{"formula": "SmFrO₂", "sg": "R3̄m", "xc": "DFT (r2SCAN)", "ab-plane effective electron mass [m_0]": 0.37, "electron m* (∥ c) [m_0]": 0.72}
{"formula": "C₁₅H₁₀O₂", "sg": "P1̄", "xc": "r2SCAN+rVV10", "effective mass mn* for electrons 13° away from [111] [m_0]": 3.9, "effective mass mn* for electrons 22° away from [101̄] [m_0]": 9.8, "effective mass of electrons at an angle of 20° to the crystallographic b axis [m_0]": 23}
{"formula": "AlSO₂Cl₃", "sg": "P1̄", "xc": "r2SCAN+rVV10", "effective mass mn* for electrons 9° away from [101] [m_0]": 3.3, "effective mass of electrons (12° from the normal to the a–c plane) [m_0]": 10}
{"formula": "Co₂Ti₃SbP₆O₂₄", "sg": "P1", "xc": "r2SCAN+U", "effective mass mn* for electrons 6° away from [111] [m_0]": 19}
{"formula": "double perovskite IrFeCa₂O₆", "xc": "r2SCAN+U", "conduction-band effective mass at 8° from the a axis [m_0]": 3.4, "effective electron mass at 8° to the ab-plane normal [m_0]": 9.7, "conduction-band effective mass along b [m_0]": 17}
{"formula": "Rb2NiIO6", "sg": "C2/m", "xc": "DFT (r2SCAN)", "conduction-band effective mass along b [m_0]": 4.0, "electron m* (∥ c) [m_0]": 9.4}
{"formula": "Cs2Se2S", "sg": "Cmc21", "xc": "r2SCAN+rVV10", "a-axis electron effective mass [m_0]": 0.30, "electron m* (∥ c) [m_0]": 0.74, "conduction-band effective mass along b [m_0]": 3.2}
{"formula": "Cu2CoGeSe4", "sg": "I-4", "xc": "DFT (r2SCAN)", "ab-plane effective electron mass [m_0]": 0.51, "electron m* (∥ c) [m_0]": 0.55}
{"formula": "RhNaF₄", "sg": "P2₁/c", "xc": "DFT (r2SCAN)", "conduction-band effective mass along b [m_0]": 2.6, "electron m* (∥ c) [m_0]": 2.9}
{"formula": "NbLi₆CsO₆", "sg": "R3̄m", "xc": "DFT (r2SCAN)", "ab-plane effective electron mass [m_0]": 3.1, "electron m* (∥ c) [m_0]": 3.7}
{"formula": "Bi₂Yb₂KCs", "sg": "P4mm", "xc": "r2SCAN+rVV10", "ab-plane effective electron mass [m_0]": 0.59, "electron m* (∥ c) [m_0]": 0.54}
{"formula": "InScCsCl₆", "sg": "P312", "xc": "r2SCAN+rVV10", "ab-plane effective electron mass [m_0]": 8.0}